Relaxed structures from a DFT study of these cases:
- an antiparallel bilayer of Bi2Se3 in AbCaB CbAcB stacking; sites lettered from the bottom, anions in capitals
- an antiparallel bilayer of Bi2Se3 midway between AbCaB CbAcB and AbCaB AcBaC stacking; sites lettered from the bottom, anions in capitals
- an antiparallel bilayer of Bi2Se3 in AbCaB BaCbA stacking; sites lettered from the bottom, anions in capitals
- an antiparallel bilayer of Bi2Se3 sliding from AbCaB CbAcB to AbCaB AcBaC stacking; sites lettered from the bottom, anions in capitals
- an antiparallel bilayer of Bi2Se3 with its upper layer shifted 1/6 of the cell's long diagonal from AbCaB BaCbA stacking; sites lettered from the bottom, anions in capitals
- an antiparallel bilayer of Bi2Se3 with its upper layer shifted 5/12 of the cell's long diagonal from AbCaB BaCbA stacking; sites lettered from the bottom, anions in capitals

They can include metastable forms, forms that only their symmetry keeps from distorting, and reference structures, such as a clean host or a free molecule. Many lattices were held, and may come from another functional.

A free-standing sheet (4 Bi and 6 Se atoms), relaxed in r2SCAN+rVV10:
10
Lattice="3.5742 -2.0635 0 3.5742 2.0635 0 0 0 32" pbc="T T F"
Se 0 0 7.116
Bi 2.383 0 8.677
Se 4.766 0 10.624
Bi 0 0 12.57
Se 2.383 0 14.134
Se 2.383 0 17.866
Bi 0 0 19.43
Se 4.766 0 21.376
Bi 2.383 0 23.323
Se 0 0 24.884

A free-standing sheet (4 Bi and 6 Se atoms), relaxed in r2SCAN+rVV10 with the layers' lateral shift held:
10
Lattice="3.5742 -2.0635 0 3.5742 2.0635 0 0 0 32" pbc="T T F"
Se 0.01 0 7.288
Bi 2.401 0 8.849
Se 4.762 0 10.797
Bi 7.144 0 12.742
Se 2.363 0 14.307
Se 3.594 0 17.693
Bi 1.2 0 19.258
Se 5.959 0 21.203
Bi 3.556 0 23.151
Se 1.179 0 24.712

A free-standing sheet (4 Bi and 6 Se atoms), relaxed in r2SCAN+rVV10:
10
Lattice="3.5742 -2.0635 0 3.5742 2.0635 0 0 0 32" pbc="T T F"
Se 0 0 7.538
Bi 2.383 0 9.1
Se 4.766 0 11.047
Bi 0 0 12.994
Se 2.383 0 14.559
Se 4.766 0 17.442
Bi 2.383 0 19.007
Se 0 0 20.952
Bi 4.766 0 22.9
Se 2.383 0 24.461

A free-standing sheet (4 Bi and 6 Se atoms), relaxed in r2SCAN+rVV10 with the layers' lateral shift held:
10
Lattice="3.5742 -2.0635 0 3.5742 2.0635 0 0 0 32" pbc="T T F"
Se 7.145 0 7.495
Bi 2.375 0 9.057
Se 4.769 0 11.004
Bi 7.146 0 12.95
Se 2.392 0 14.516
Se 5.352 0 17.485
Bi 2.97 0 19.05
Se 0.597 0 20.996
Bi 5.37 0 22.943
Se 2.986 0 24.504

A free-standing sheet (4 Bi and 6 Se atoms), relaxed in r2SCAN+rVV10 with the layers' lateral shift held:
10
Lattice="3.5742 -2.0635 0 3.5742 2.0635 0 0 0 32" pbc="T T F"
Se 0.003 0 7.457
Bi 2.383 0 9.018
Se 4.769 0 10.966
Bi 7.142 0 12.912
Se 2.383 0 14.478
Se 5.957 0 17.522
Bi 3.567 0 19.088
Se 1.195 0 21.034
Bi 5.957 0 22.982
Se 3.577 0 24.543

A free-standing sheet (2 Bi and 3 Se atoms), relaxed in r2SCAN+rVV10:
5
Lattice="3.5742 -2.0635 0 3.5742 2.0635 0 0 0 32" pbc="T T F"
Se 0 0 12.491
Bi 2.383 0 14.052
Se 4.766 0 16
Bi 0 0 17.948
Se 2.383 0 19.509

A free-standing sheet (4 Bi and 6 Se atoms), relaxed in rev-vdW-DF2:
10
Lattice="3.5864 -2.0706 0 3.5864 2.0706 0 0 0 32" pbc="T T F"
Se 0 0 7.112
Bi 2.391 0 8.694
Se 4.782 0 10.647
Bi 0 0 12.597
Se 2.391 0 14.187
Se 2.391 0 17.813
Bi 0 0 19.403
Se 4.782 0 21.353
Bi 2.391 0 23.306
Se 0 0 24.888

A free-standing sheet (4 Bi and 6 Se atoms), relaxed in rev-vdW-DF2 with the layers' lateral shift held:
10
Lattice="3.5864 -2.0706 0 3.5864 2.0706 0 0 0 32" pbc="T T F"
Se 0.012 0 7.291
Bi 2.411 0 8.873
Se 4.778 0 10.826
Bi 7.168 0 12.776
Se 2.369 0 14.367
Se 3.609 0 17.633
Bi 1.205 0 19.224
Se 5.98 0 21.174
Bi 3.566 0 23.127
Se 1.182 0 24.709

A free-standing sheet (4 Bi and 6 Se atoms), relaxed in rev-vdW-DF2:
10
Lattice="3.5864 -2.0706 0 3.5864 2.0706 0 0 0 32" pbc="T T F"
Se 0 0 7.552
Bi 2.391 0 9.135
Se 4.782 0 11.088
Bi 0 0 13.04
Se 2.391 0 14.632
Se 4.782 0 17.369
Bi 2.391 0 18.962
Se 0 0 20.91
Bi 4.782 0 22.864
Se 2.391 0 24.446

A free-standing sheet (4 Bi and 6 Se atoms), relaxed in rev-vdW-DF2 with the layers' lateral shift held:
10
Lattice="3.5864 -2.0706 0 3.5864 2.0706 0 0 0 32" pbc="T T F"
Se 7.169 0 7.51
Bi 2.382 0 9.093
Se 4.785 0 11.046
Bi 7.171 0 12.997
Se 2.402 0 14.589
Se 5.369 0 17.412
Bi 2.98 0 19.004
Se 0.599 0 20.953
Bi 5.389 0 22.907
Se 2.997 0 24.489

A free-standing sheet (4 Bi and 6 Se atoms), relaxed in rev-vdW-DF2 with the layers' lateral shift held:
10
Lattice="3.5864 -2.0706 0 3.5864 2.0706 0 0 0 32" pbc="T T F"
Se 0.003 0 7.473
Bi 2.392 0 9.055
Se 4.784 0 11.008
Bi 7.167 0 12.958
Se 2.391 0 14.551
Se 5.978 0 17.449
Bi 3.58 0 19.042
Se 1.198 0 20.992
Bi 5.978 0 22.945
Se 3.589 0 24.527

A free-standing sheet (2 Bi and 3 Se atoms), relaxed in rev-vdW-DF2:
5
Lattice="3.5864 -2.0706 0 3.5864 2.0706 0 0 0 32" pbc="T T F"
Se 0 0 12.465
Bi 2.391 0 14.048
Se 4.782 0 16
Bi 0 0 17.952
Se 2.391 0 19.535

A free-standing sheet (4 Bi and 6 Se atoms), relaxed in optB86b-vdW:
10
Lattice="3.5779 -2.0657 0 3.5779 2.0657 0 0 0 32" pbc="T T F"
Se 0 0 7.108
Bi 2.385 0 8.693
Se 4.771 0 10.646
Bi 0 0 12.595
Se 2.385 0 14.188
Se 2.385 0 17.812
Bi 0 0 19.405
Se 4.771 0 21.354
Bi 2.385 0 23.307
Se 0 0 24.892

A free-standing sheet (4 Bi and 6 Se atoms), relaxed in optB86b-vdW with the layers' lateral shift held:
10
Lattice="3.5779 -2.0657 0 3.5779 2.0657 0 0 0 32" pbc="T T F"
Se 0.012 0 7.286
Bi 2.405 0 8.871
Se 4.767 0 10.823
Bi 7.15 0 12.773
Se 2.363 0 14.366
Se 3.601 0 17.634
Bi 1.202 0 19.227
Se 5.965 0 21.177
Bi 3.557 0 23.129
Se 1.179 0 24.714

A free-standing sheet (4 Bi and 6 Se atoms), relaxed in optB86b-vdW:
10
Lattice="3.5779 -2.0657 0 3.5779 2.0657 0 0 0 32" pbc="T T F"
Se 0 0 7.546
Bi 2.385 0 9.132
Se 4.771 0 11.084
Bi 0 0 13.036
Se 2.385 0 14.63
Se 4.771 0 17.371
Bi 2.385 0 18.966
Se 0 0 20.915
Bi 4.771 0 22.868
Se 2.385 0 24.452

A free-standing sheet (4 Bi and 6 Se atoms), relaxed in optB86b-vdW with the layers' lateral shift held:
10
Lattice="3.5779 -2.0657 0 3.5779 2.0657 0 0 0 32" pbc="T T F"
Se 7.152 0 7.503
Bi 2.376 0 9.089
Se 4.774 0 11.041
Bi 7.154 0 12.992
Se 2.396 0 14.586
Se 5.357 0 17.415
Bi 2.973 0 19.009
Se 0.597 0 20.958
Bi 5.376 0 22.911
Se 2.99 0 24.496

A free-standing sheet (4 Bi and 6 Se atoms), relaxed in optB86b-vdW with the layers' lateral shift held:
10
Lattice="3.5779 -2.0657 0 3.5779 2.0657 0 0 0 32" pbc="T T F"
Se 0.003 0 7.467
Bi 2.386 0 9.052
Se 4.773 0 11.005
Bi 7.15 0 12.954
Se 2.386 0 14.549
Se 5.963 0 17.451
Bi 3.572 0 19.046
Se 1.195 0 20.995
Bi 5.964 0 22.948
Se 3.581 0 24.533

A free-standing sheet (2 Bi and 3 Se atoms), relaxed in optB86b-vdW:
5
Lattice="3.5779 -2.0657 0 3.5779 2.0657 0 0 0 32" pbc="T T F"
Se 0 0 12.462
Bi 2.385 0 14.048
Se 4.771 0 16
Bi 0 0 17.952
Se 2.385 0 19.538

A free-standing sheet (4 Bi and 6 Se atoms), relaxed in LDA:
10
Lattice="3.5309 -2.0385 0 3.5309 2.0385 0 0 0 32" pbc="T T F"
Se 0 0 7.291
Bi 2.354 0 8.853
Se 4.708 0 10.77
Bi 0 0 12.683
Se 2.354 0 14.257
Se 2.354 0 17.743
Bi 0 0 19.317
Se 4.708 0 21.23
Bi 2.354 0 23.147
Se 0 0 24.709

A free-standing sheet (4 Bi and 6 Se atoms), relaxed in LDA with the layers' lateral shift held:
10
Lattice="3.5309 -2.0385 0 3.5309 2.0385 0 0 0 32" pbc="T T F"
Se 0.009 0 7.472
Bi 2.371 0 9.034
Se 4.703 0 10.951
Bi 7.059 0 12.864
Se 2.335 0 14.441
Se 3.55 0 17.559
Bi 1.184 0 19.136
Se 5.888 0 21.049
Bi 3.513 0 22.966
Se 1.166 0 24.528

A free-standing sheet (4 Bi and 6 Se atoms), relaxed in LDA:
10
Lattice="3.5309 -2.0385 0 3.5309 2.0385 0 0 0 32" pbc="T T F"
Se 0 0 7.753
Bi 2.354 0 9.315
Se 4.708 0 11.233
Bi 0 0 13.15
Se 2.354 0 14.732
Se 4.708 0 17.272
Bi 2.354 0 18.853
Se 0 0 20.765
Bi 4.708 0 22.683
Se 2.354 0 24.244

A free-standing sheet (4 Bi and 6 Se atoms), relaxed in LDA with the layers' lateral shift held:
10
Lattice="3.5309 -2.0385 0 3.5309 2.0385 0 0 0 32" pbc="T T F"
Se 7.059 0 7.706
Bi 2.344 0 9.268
Se 4.712 0 11.186
Bi 7.058 0 13.102
Se 2.366 0 14.683
Se 5.285 0 17.319
Bi 2.932 0 18.9
Se 0.59 0 20.813
Bi 5.307 0 22.731
Se 2.952 0 24.292

A free-standing sheet (4 Bi and 6 Se atoms), relaxed in LDA with the layers' lateral shift held:
10
Lattice="3.5309 -2.0385 0 3.5309 2.0385 0 0 0 32" pbc="T T F"
Se 0.004 0 7.672
Bi 2.355 0 9.233
Se 4.711 0 11.151
Bi 7.053 0 13.064
Se 2.354 0 14.645
Se 5.885 0 17.355
Bi 3.522 0 18.936
Se 1.181 0 20.849
Bi 5.886 0 22.767
Se 3.535 0 24.328

A free-standing sheet (2 Bi and 3 Se atoms), relaxed in LDA:
5
Lattice="3.5309 -2.0385 0 3.5309 2.0385 0 0 0 32" pbc="T T F"
Se 0 0 12.521
Bi 2.354 0 14.084
Se 4.708 0 16
Bi 0 0 17.916
Se 2.354 0 19.479

A free-standing sheet (4 Bi and 6 Se atoms), relaxed in r2SCAN+rVV10 with the layers' lateral shift held:
10
Lattice="3.5742 -2.0635 0 3.5742 2.0635 0 0 0 32" pbc="T T F"
Se 3.577 2.047 7.388
Bi 2.383 -0.022 8.949
Se 4.769 0.001 10.897
Bi 3.568 -2.053 12.843
Se 2.383 0.026 14.409
Se 5.957 0.49 17.591
Bi 3.568 0.505 19.157
Se 1.195 0.515 21.103
Bi 5.957 0.538 23.051
Se 3.577 0.532 24.612
